| Compound | Symmetry | Case | Functional | Remark | m_e* [mₑ] |
|---|---|---|---|---|---|
| Si3GeSn2 | I-4m2 | - | GLLB-SC | - | 0.10 |
| hexagonal Ga2TeSe | #186 | sheet, thickness of 2 layers | PBE+D3(BJ) | - | 0.14 |
| rhombohedral PbCdTe2 (lead cadmium telluride) | #160 | - | vdW-DF-cx | doubtful | 0.35 |
| orthorhombic WMoO6 (tungsten molybdenum oxide) | #31 | sheet, 1L nanosheet | PBE | - | 0.49 |